Calculated properties

| formula | space group | method | result |
|---|---|---|---|
| Zn2Cu5Ce2 | R-3m, no. 166 | r²SCAN | electrons per atom (filled shells, Zn 3d) 9.9; band centre from the Fermi level (filled shells, Zn 3d) -7.38 eV |
| Mg2Mn3O7 | P-1 | HSE | calculated band gap 2.19 eV |
| Pb2CaSrBr8 | P2/m, no. 10 | r2SCAN+rVV10 | electron density of states mass 1.3 m_e; effective density of conduction states at 300 K 3.8e+19 per cm³; distance to the next conduction band 0.43 eV; hole mass 1.4 m_e; hole density of states mass 2.4 m_e; effective density of valence states at 300 K 9.6e+19 per cm³ |
| Sc8P3Se4S | R-3m | r²SCAN | absorption of a small sphere in water (400 to 700 nm) 15 μm²/μm³; absorption of a small sphere in water (700 to 1350 nm) 18 μm²/μm³ |
| Zr2CoNi3Si4 | P-4m2 | r²SCAN | plasma frequency 3.08 eV; rms Fermi velocity 4.14 ×10⁵ m/s; resistivity times mean free path 23.3 ×10⁻¹⁶ Ω m²; lowest plasma frequency 2.76 eV; highest plasma frequency 3.23 eV; resistivity times mean free path along best axis 21.8 ×10⁻¹⁶ Ω m² |
| srebrodolskite (Fe2Ca2O5) | - | r2SCAN+U | mean Bader basin volume (Ca) 11.7 Å³; mean Bader basin volume (Fe) 8.7 Å³; mean Bader basin volume (O) 14.2 Å³ |
| Sc7SiS5 | Cmcm, no. 63 | HSE | calculated band gap 0.00 eV |
| PuFeRbS3 | P21/m, no. 11 | r2SCAN+rVV10 | calculated band gap with spin-orbit coupling 0.00 eV |
| MnMgP2O7 | P-1, no. 2 | HSE | calculated band gap 5.25 eV |
| Tl2TeAt4 | I4/mmm, no. 139 | r2SCAN shifted to the HSE06 gap+SOC | calculated onset above band gap 0.24 eV; onset of direct absorption at 10 per μm 1.80 eV; direct absorption at 589 nm 32 per μm; efficiency of an ideal solar cell 0.5 μm thick by direct absorption 27.8 % |
| Pd4BaSbAs2 | P4/mmm, no. 123 | r²SCAN | states at the Fermi level per eV per atom of its element (Ba 5d) 0.34; states at the Fermi level per eV per atom of its element (Pd 4d) 0.37; states at the Fermi level per eV per atom of its element (Sb 5s) 0.048; states at the Fermi level per eV per atom of its element (Sb 5p) 0.55; states at the Fermi level per eV per atom of its element (As 4s) 0.053; states at the Fermi level per eV per atom of its element (As 4p) 0.46 |
| Tl3RuBr7 | P1 | r2SCAN+rVV10 | sizes of spin moments (with spin-orbit coupling, Ru) 1.26 μB |